Computed values

Crystal & Case & Method & Remark & Result \\
\hline
reaction RuCp2* + H* → Ru(Cp)* + CpH* on Ru(0001) precovered with 7.5 H per nm² & cell cross-section 1.59 nm^2 & harmonic transition-state theory on optB88-vdW//rev-vdW-DF2 & the same calculation in rev-vdW-DF2 missed its lab check on clean surfaces' barriers; the path may rise further; only an estimate, as no saddle converged; may be too fast, as any rise to the separated fragments isn't counted & log10 k_fwd (s⁻¹ per site, unit coverages) at 200 °C -7.5; log10 k_fwd (s⁻¹ per site, unit coverages) at 300 °C -3.9; log10 k_fwd (s⁻¹ per site, unit coverages) at 400 °C -1.4 \\
the reaction CH3O* → CH3* + O* on Al/Sc-terminated Al3Sc(111) & - & harmonic transition-state theory on optB88-vdW//rev-vdW-DF2 & the same calculation in rev-vdW-DF2 missed its lab check on barriers & log10 k_fwd (s⁻¹) at 200 °C 4.9; log10 k_fwd (s⁻¹) at 300 °C 6.5; log10 k_fwd (s⁻¹) at 400 °C 7.7; log10 of the reverse rate coefficient in s⁻¹ per surface site at 300 °C, for unit coverages of the reacting species -6.2 \\
reaction AlH3(N(CH3)3)* → AlH3* + N(CH3)3* on Ir(111) precovered with 11.6 F per nm² & cell cross-section 1.03 nm^2 & harmonic transition-state theory on RPBE//rev-vdW-DF2 & it may split as it lands; only an estimate, as no saddle converged; may be too fast, as any rise to the separated fragments isn't counted & log10 k_fwd (s⁻¹) at 200 °C -8.8; log10 k_fwd (s⁻¹) at 300 °C -4.8; log10 k_fwd (s⁻¹) at 400 °C -2.0 \\
SiCl2I2_ads → SiClI2_ads + Cl_ads on silicon-terminated tetragonal MoSi2(112) & - & harmonic transition-state theory on rev-vdW-DF2 & this method missed its lab check on barriers; an adsorbate has partly split; the path may rise further; the barrier may be far too high, as the path may not begin at the reactant's lowest pose; only an estimate, as no saddle converged & log10 k_fwd (s⁻¹) at 200 °C 8.2; log10 k_fwd (s⁻¹) at 300 °C 9.0; log10 k_fwd (s⁻¹) at 400 °C 9.6 \\
reaction step from MoBr4* and AlH2* to AlH2Br* and MoBr3* on the Mo(110) facet & - & harmonic transition-state theory on r2SCAN+rVV10//rev-vdW-DF2 & the same calculation in rev-vdW-DF2 missed its lab check on barriers; the barrier may be far too high, as the path may not begin at the reactant's lowest pose; only an estimate, as no saddle converged; a reactant or product has no intact minimum & log10 k_fwd (s⁻¹ per site, unit coverages) at 200 °C 8.3; log10 k_fwd (s⁻¹ per site, unit coverages) at 300 °C 9.0; log10 k_fwd (s⁻¹ per site, unit coverages) at 400 °C 9.5 \\
reaction Cu(P(CH3)3)(acac)* → Cu(CH3C(O)CHC(CH2)O)(P(CH3)3)* + H* on Al-terminated θ-CuAl2(001) & acac: acetylacetonate & harmonic transition-state theory on optB88-vdW//rev-vdW-DF2 & the same calculation in rev-vdW-DF2 missed its lab check on barriers; a bond is so stretched that an adsorbate may be little more than its pieces; a reactant or product has no intact minimum & log10 k_fwd (s⁻¹) at 200 °C -4.1; log10 k_fwd (s⁻¹) at 300 °C -1.1; log10 k_fwd (s⁻¹) at 400 °C 1.1 \\
the reaction CH3CCH* → CH3CC* + H* on Si-terminated C49-TiSi2(021) (axes a < c < b) & - & harmonic transition-state theory on RPBE//rev-vdW-DF2 & - & log10 k_fwd (s⁻¹) at 200 °C 7.9; log10 k_fwd (s⁻¹) at 300 °C 8.8; log10 k_fwd (s⁻¹) at 400 °C 9.5; log10 of the reverse rate coefficient in s⁻¹ per surface site at 300 °C, for unit coverages of the reacting species 9.0; common logarithm of the reaction probability per molecule striking the surface from the gas at 300 °C 0.0 \\
decomposition of CH2CCHC(CH2)OH* to CH2CCHC(CH2)O* and H* on the Sc/Si-terminated (010) surface of ScSi indexed with c < a < b & - & harmonic transition-state theory on rev-vdW-DF2 & this method missed its lab check on barriers & log10 k_fwd (s⁻¹) at 200 °C 9.9; log10 k_fwd (s⁻¹) at 300 °C 10.5; log10 k_fwd (s⁻¹) at 400 °C 10.8; log10 of the reverse rate coefficient in s⁻¹ per surface site at 300 °C, for unit coverages of the reacting species -0.6; common logarithm of the reaction probability per molecule striking the surface from the gas at 300 °C 0.0 \\
the reaction CH3I* → CH3* + I* on Mo/N-terminated β-Mo2N(001) & - & harmonic transition-state theory on optB88-vdW//rev-vdW-DF2 & the same calculation in rev-vdW-DF2 missed its lab check on barriers & log10 k_fwd (s⁻¹) at 200 °C 10.9; log10 k_fwd (s⁻¹) at 300 °C 11.3; log10 k_fwd (s⁻¹) at 400 °C 11.6; log10 of the reverse rate coefficient in s⁻¹ per surface site at 300 °C, for unit coverages of the reacting species -5.7; common logarithm of the reaction probability per molecule striking the surface from the gas at 300 °C 0.0 \\
the reaction cyclo[CH(SiCl2)CHCHCHCH]* → (Cp)* + SiCl2* on Si-terminated IrSi(011) (axes b < a < c) & - & harmonic transition-state theory on RPBE//rev-vdW-DF2 & - & log10 k_fwd (s⁻¹) at 200 °C 2.5; log10 k_fwd (s⁻¹) at 300 °C 4.5; log10 k_fwd (s⁻¹) at 400 °C 5.9; log10 of the reverse rate coefficient in s⁻¹ per surface site at 300 °C, for unit coverages of the reacting species 2.5 \\
dissociation of adsorbed RuH(PF3)3 into adsorbed RuH(PF3)2 and PF3 on the Al-terminated RuAl(100) surface & - & harmonic transition-state theory on rev-vdW-DF2 & this method missed its lab check on barriers; only an estimate, as no saddle converged & log10 k_fwd (s⁻¹) at 200 °C 6.6; log10 k_fwd (s⁻¹) at 300 °C 7.8; log10 k_fwd (s⁻¹) at 400 °C 8.6 \\
Al(CH3)2Br_ads → Al(CH3)2_ads + Br_ads on aluminum-terminated Al3Ta(110) & - & harmonic transition-state theory on r2SCAN+rVV10//rev-vdW-DF2 & the same calculation in rev-vdW-DF2 missed its lab check on barriers & log10 k_fwd (s⁻¹) at 200 °C 7.8; log10 k_fwd (s⁻¹) at 300 °C 8.5; log10 k_fwd (s⁻¹) at 400 °C 9.1; log10 of the reverse rate coefficient in s⁻¹ per surface site at 300 °C, for unit coverages of the reacting species 11.6; common logarithm of the reaction probability per molecule striking the surface from the gas at 300 °C 0.0 \\
reaction cyclo[C(CH3)(O)CHCHCHCH]* → (MeCp)* + O* on Rh(211) & - & harmonic transition-state theory on rev-vdW-DF2 & this method missed its lab check on barriers & log10 k_fwd (s⁻¹) at 200 °C 8.6; log10 k_fwd (s⁻¹) at 300 °C 9.4; log10 k_fwd (s⁻¹) at 400 °C 9.9; log10 of the reverse rate coefficient in s⁻¹ per surface site at 300 °C, for unit coverages of the reacting species 0.1 \\
SiBr3N(CH3)2_ads → SiBr2N(CH3)2_ads + Br_ads on silicon-terminated tetragonal WSi2(112) & - & harmonic transition-state theory on r2SCAN+rVV10//rev-vdW-DF2 & the same calculation in rev-vdW-DF2 missed its lab check on barriers & log10 k_fwd (s⁻¹) at 200 °C 6.3; log10 k_fwd (s⁻¹) at 300 °C 7.4; log10 k_fwd (s⁻¹) at 400 °C 8.2; log10 of the reverse rate coefficient in s⁻¹ per surface site at 300 °C, for unit coverages of the reacting species -8.1; common logarithm of the reaction probability per molecule striking the surface from the gas at 300 °C -2.2 \\
the reaction PH* → H* + P* on Si-terminated PtSi(011) (axes b < a < c) & - & harmonic transition-state theory on RPBE//rev-vdW-DF2 & - & log10 k_fwd (s⁻¹) at 200 °C 7.4; log10 k_fwd (s⁻¹) at 300 °C 8.4; log10 k_fwd (s⁻¹) at 400 °C 9.1; log10 of the reverse rate coefficient in s⁻¹ per surface site at 300 °C, for unit coverages of the reacting species 6.6 \\
the reaction Al(Me-amd)* → Al* + Me-amd* on Al/Co-terminated CoAl(110) & Me-amd: N,N'-dimethylacetamidinate & harmonic transition-state theory on RPBE//rev-vdW-DF2 & a much lower path may exist; DFT didn't follow the whole path & log10 k_fwd (s⁻¹) at 200 °C -11.3; log10 k_fwd (s⁻¹) at 300 °C -7.5; log10 k_fwd (s⁻¹) at 400 °C -4.9; log10 of the reverse rate coefficient in s⁻¹ per surface site at 300 °C, for unit coverages of the reacting species 6.8 \\
the reaction Ru(Me-amd)* → Ru(CH3NC(CH3)NCH2)* + H* on Ru/Si-terminated CsCl-type RuSi(110) & Me-amd: N,N'-dimethylacetamidinate & harmonic transition-state theory on rev-vdW-DF2 & this method missed its lab check on barriers & log10 k_fwd (s⁻¹) at 200 °C 4.5; log10 k_fwd (s⁻¹) at 300 °C 5.9; log10 k_fwd (s⁻¹) at 400 °C 6.9; log10 of the reverse rate coefficient in s⁻¹ per surface site at 300 °C, for unit coverages of the reacting species 6.8 \\
surface reaction C2H5_ads → CH3CH_ads + H_ads on TiN(100), N/Ti termination & - & harmonic transition-state theory on optB88-vdW//rev-vdW-DF2 & the same calculation in rev-vdW-DF2 missed its lab check on barriers & log10 k_fwd (s⁻¹) at 200 °C -7.7; log10 k_fwd (s⁻¹) at 300 °C -4.3; log10 k_fwd (s⁻¹) at 400 °C -1.8; log10 of the reverse rate coefficient in s⁻¹ per surface site at 300 °C, for unit coverages of the reacting species 8.2 \\
the reaction WOBr3* → WOBr2* + Br* on W(110) & - & harmonic transition-state theory on r2SCAN+rVV10//rev-vdW-DF2 & the same calculation in rev-vdW-DF2 missed its lab check on barriers; a bond is so stretched that an adsorbate may be little more than its pieces; the barrier may be too low, as DFT didn't follow the whole path; the path may not begin at the reactant's pose; DFT didn't follow the whole path & log10 k_fwd (s⁻¹) at 200 °C 11.5; log10 k_fwd (s⁻¹) at 300 °C 11.7; log10 k_fwd (s⁻¹) at 400 °C 11.8 \\
CCCHCHO* → CCCHCO* + H* on Cu(111) & - & harmonic transition-state theory on rev-vdW-DF2 & this method missed its lab check on barriers & log10 k_fwd (s⁻¹) at 200 °C 3.3; log10 k_fwd (s⁻¹) at 300 °C 5.1; log10 k_fwd (s⁻¹) at 400 °C 6.4; log10 of the reverse rate coefficient in s⁻¹ per surface site at 300 °C, for unit coverages of the reacting species 11.2 \\
dissociation of adsorbed SiF into adsorbed F and Si on the Ni/Si-terminated NiSi(111) surface & - & harmonic transition-state theory on optB88-vdW//rev-vdW-DF2 & the same calculation in rev-vdW-DF2 missed its lab check on barriers; the surface itself rearranges; only an estimate, as no saddle converged & log10 k_fwd (s⁻¹) at 200 °C 2.9; log10 k_fwd (s⁻¹) at 300 °C 4.6; log10 k_fwd (s⁻¹) at 400 °C 5.8; log10 of the reverse rate coefficient in s⁻¹ per surface site at 300 °C, for unit coverages of the reacting species 1.1 \\
the reaction CH3NH2* → CH3* + NH2* on Si-terminated Mo3Si(110) & - & harmonic transition-state theory on RPBE//rev-vdW-DF2 & - & log10 k_fwd (s⁻¹) at 200 °C -8.4; log10 k_fwd (s⁻¹) at 300 °C -4.6; log10 k_fwd (s⁻¹) at 400 °C -1.9; log10 of the reverse rate coefficient in s⁻¹ per surface site at 300 °C, for unit coverages of the reacting species -10.3; common logarithm of the reaction probability per molecule striking the surface from the gas at 300 °C -16.9 \\
SiClCH3(ads) → SiCH3(ads) + Cl(ads) on Si-terminated NbSi2(10-12) & - & harmonic transition-state theory on rev-vdW-DF2 & this method missed its lab check on barriers; only an estimate, as no saddle converged & log10 k_fwd (s⁻¹) at 200 °C 10.7; log10 k_fwd (s⁻¹) at 300 °C 11.0; log10 k_fwd (s⁻¹) at 400 °C 11.3; log10 of the reverse rate coefficient in s⁻¹ per surface site at 300 °C, for unit coverages of the reacting species 3.4 \\
reaction Al(N(CH3)2)2(dmap)* → Al(N(CH3)2)2* + dmap* on Al/Ni-terminated NiAl(110) & dmap: 1-dimethylamino-2-propoxide & harmonic transition-state theory on r2SCAN+rVV10//rev-vdW-DF2 & the same calculation in rev-vdW-DF2 missed its lab check on barriers & log10 k_fwd (s⁻¹) at 200 °C 1.9; log10 k_fwd (s⁻¹) at 300 °C 4.0; log10 k_fwd (s⁻¹) at 400 °C 5.5; log10 of the reverse rate coefficient in s⁻¹ per surface site at 300 °C, for unit coverages of the reacting species 6.2; common logarithm of the reaction probability per molecule striking the surface from the gas at 300 °C 0.0 \\